DFT results

With r2SCAN, we obtain for Y5Ag4Al (P4/mmm, tetragonal) a B0 of 71 GPa. Calculations on Mg3Fe2O7 (Cmc21, orthorhombic) with r²SCAN+U yield a B0 of 160 GPa. With r2SCAN, we obtain for Co8Rh (I4/mmm, tetragonal) a B0 of 210 GPa. With r2SCAN, we obtain for SnGeO4 (Cmmm, orthorhombic) a B0 of 229 GPa. Calculations on Y2Pd4Al5 (Fmmm, orthorhombic) with r2SCAN yield a B0 of 114 GPa. Calculations on Pt2SnSb3 (Pm, monoclinic) with r2SCAN yield a B0 of 110 GPa. Calculations on NaBa2IO6 (Fm-3m) with r2SCAN yield a B0 of 88 GPa. Calculations on ZrTi2Cu (P4/mmm) with r2SCAN yield a B0 of 116 GPa. Calculations on Ca2Ni2Au (Immm, orthorhombic) with r2SCAN yield a B0 of 78 GPa. Calculations on LiCSO3F3 (P21/c, monoclinic) with r²SCAN+rVV10 yield a B0 of 18 GPa. Calculations on Zr2V2C3 (C2/m, monoclinic) with r2SCAN yield a B0 of 208 GPa. Calculations on BaSrGa2Ge2 (P-3m1, trigonal) with r2SCAN yield a B0 of 48 GPa. Calculations on ScZrAg4 (P4/mmm, tetragonal) with r2SCAN yield a B0 of 110 GPa. With r2SCAN, we obtain for CrRh5Ga4 (Pmmm, orthorhombic) a B0 of 202 GPa. With r2SCAN, we obtain for CaBe2P2 (P-3m1, trigonal) a B0 of 85 GPa. Calculations on Ni6Zn2N (P4/mmm, tetragonal) with r2SCAN yield a B0 of 199 GPa.